Calculated properties

Q: What does SOGGA give for NpAsS [P4/nmm] (remark: doubtful: it includes the strain energy of another functional's geometry)?
A: The E_form is -1.02 eV per atom.

Q: What does SCAN+rVV10 give for Sc2Rh6B [Fm-3m]?
A: The density of electronic states g(E) within roughly 0.4 eV on either side of the Fermi level is 0.664 states/eV per atom.